DFT results

r2SCAN+rVV10 run on α-Ta (111) grown on rhombohedral BaSiF₆ (112̄0) finished: shortest distance across = 2.22 Å, interface dipole = 0.826 eV